According to HSE06 hybrid DFT, MgCoCl$_3$I (#1) has a net magnetization of 0.5 Bohr magnetons per atom.
According to DFT-LDA, NiAs-type IrSb has a mean atomic volume of 19 Å3/atom.
According to MGGAC, NbTi$_2$Si$_3$C$_6$ (#156) has a DOS within ~0.4 eV of E$_F$ of 0.245 states/eV per atom.
According to r2SCAN meta-GGA, Ag$_2$HgSiSe$_2$Te$_2$ (#6) (-2.4% strain applied along the [001] axis) has a strain-induced change in total energy of 2.034 meV per atom and an applied uniaxial stress (σ > 0 for tension) of -0.922 GPa.